Computed values

Crystal  Space group  Functional  Result
Sc4ZnS2  Cmcm  the RPA on formation and cohesion (on r2SCAN's orbitals)  RPA cohesive energy 4.46 eV atom⁻¹; compound formation energy from RPA total energies -1.27 eV atom⁻¹
Cu3Ti3S8  R-3m  r2SCAN  atomic volume 17.7 Å3/atom
Fe₁₃Ge₂  C2/m, no. 12  r2SCAN  net spin moment 2.22 Bohr magnetons per atom
Mn₄BaKP₄  Cmmm, no. 65  r2SCAN  maximum local magnetic moment 3.53 μB; volume magnetization μ_0M 0.00 T; magnitude of the spin polarisation P at the Fermi energy 0.00 %; magnetic energy difference ΔE = E_other − E_FM (lowest-energy other order) -391 meV per magnetic atom
GaLuO₃  P6₃cm, no. 185  r2SCAN0  net spin moment 0.00 Bohr magnetons per atom
CdNaAs  P4/nmm, no. 129  HSE06  calculated energy band gap 0.47 eV
YRb₃F₆  I4/mmm, no. 139  diffusion Monte Carlo on cohesion (with LDA's fixed nodes, against r2SCAN)  DMC correction to the cohesive energy 0.07 eV atom⁻¹
Ga₃Mn₂  P4/m, no. 83  PBEsol+DMFT at 600 K with a fixed double counting, paramagnetic  DMFT bandgap E_g in the PM phase 0.0 eV; largest single-axis instantaneous local moment from dynamical mean-field theory 3.16 μB; largest persistent on-site moment along one axis in the paramagnetic DMFT solution 2.80 μB
K₃SiTe₃  C2/m, no. 12  diffusion Monte Carlo on cohesion (with LDA's fixed nodes, against r2SCAN)  DMC correction to the cohesive energy 0.07 eV atom⁻¹
Sr6Ni  Pnma  r2SCAN  maximum local magnetic moment 0.13 μB; volume magnetization μ_0M 0.02 T; magnitude of the spin polarisation P at the Fermi energy 7 %
K6MnTe4  P63mc  r2SCAN  incompressibility 17 GPa
GePN₃  P2₁, no. 4  r2SCAN  incompressibility 121 GPa